DFT results

formula & case & theory & remark & IR intensity loss per cell (equivalent single line of the same peak height) [km/mol] \\
\hline
SiO$_{2}$(101) (α-cristobalite, 4.9 single silanols/nm²) & loss peak (mostly the O-C stretch of CH3 bonded to O) in the infrared difference spectrum (after less before, reacting groups only, field normal to the surface, 20 cm-1 line width) of the step O-Hf(OMe)3* + H2O → O-Hf(OH)(OMe)2* + MeOH (earlier: Hf(OMe)4 monomer binds at O-H and loses OMe as MeOH), 1.6 nm² cell & r2SCAN+rVV10 & not checked against measurements; the product may have lower forms & 19 \\